product complex for the gas-phase ligand-exchange reaction CoCl₂ + SiH₂I₂ → CoClI + SiH₂ClI, on the quartet potential energy surface by ωB97X-D3(BJ) → Si-Cl distance (bond that the reaction forms) 2.04 Å, Si-Cl Mayer bond order (bond that the reaction forms) 1.18
gas-phase reaction of the precursor Ir(C₂H₄)(acac) with the co-reactant SiH₂Cl₂, giving Ir(SiH₂Cl)(C₂H₄)(acac)Cl by oxidative addition, acac: acetylacetonate by ωB97X-D3(BJ) → Si-Cl distance (broken bond, in the product) 2.83 Å, Si-Cl Mayer bond order (broken bond, in the product) 0.21, Ir-Si distance (new bond in the product) 2.28 Å, Ir-Si Mayer bond order (new bond in the product) 0.98, Ir-Cl distance (new bond in the product) 2.32 Å, Ir-Cl Mayer bond order (new bond in the product) 0.77
first-order saddle point on the gas-phase ligand-exchange pathway from RhCl(PF₃)₂ + SiH(CH₃)₃ to RhH(PF₃)₂ + SiCl(CH₃)₃, 2-step reaction in the singlet state, step 2 by ωB97X-D3(BJ) → Si-Cl distance (bond that the reaction forms) 2.29 Å, Si-Cl Mayer bond order (bond that the reaction forms) 0.65
transition state of the gas-phase ligand exchange VCl₄ + SiH₃N(CH₃)₂ → V(N(CH₃)₂)Cl₃ + SiH₃Cl, on the S = 1/2 spin surface by ωB97X-D3(BJ) → Si-Cl distance (forming bond) 2.30 Å, Si-Cl Mayer bond order (forming bond) 0.65
gas-phase proton-transfer reaction SiCl(CH₃)₃ + CH₃CH₂OH → Si(CH₃)₃(OCH₂CH₃) + HCl by ωB97X-D3(BJ) → Si-Cl distance (reacting bond in the first reactant) 2.08 Å, Si-Cl Mayer bond order (reacting bond in the first reactant) 1.09, Hirshfeld charge on the Si in the first reactant 0.39 e, H-O distance (reacting bond in the second reactant) 0.96 Å, H-O Mayer bond order (reacting bond in the second reactant) 0.98
first-order saddle point on the gas-phase ligand-exchange pathway from RhCl(PF₃)₂ + SiH₂I₂ to RhI(PF₃)₂ + SiH₂ClI, on the S = 0 spin surface by ωB97X-D3(BJ) → Si-Cl distance (forming bond) 2.28 Å, Si-Cl Mayer bond order (forming bond) 0.71
the gas-phase addition VOCl3 + SiH2Cl2 → V(SiH2ClO)Cl4 by ωB97X-D3(BJ) → Si-Cl distance (broken bond, in the product) 4.31 Å, Si-Cl Mayer bond order (broken bond, in the product) 0.00, V-Cl distance (new bond in the product) 2.16 Å, V-Cl Mayer bond order (new bond in the product) 1.17, Si-O distance (new bond in the product) 1.69 Å, Si-O Mayer bond order (new bond in the product) 0.88
initial complex of RhCl₃ with SiH(CH₃)₃ on the gas-phase ligand-exchange pathway to RhHCl₂ + SiCl(CH₃)₃, in the singlet electronic state by ωB97X-D3(BJ) → Si-Cl distance (bond that the reaction forms) 3.33 Å, Si-Cl Mayer bond order (bond that the reaction forms) 0.00
the transition state of the gas-phase silylation InCl3 + Si2Cl6 → In(SiCl3)Cl2 + SiCl4, singlet path by ωB97X-D3(BJ) → Si-Cl distance (forming bond) 2.14 Å, Si-Cl Mayer bond order (forming bond) 0.93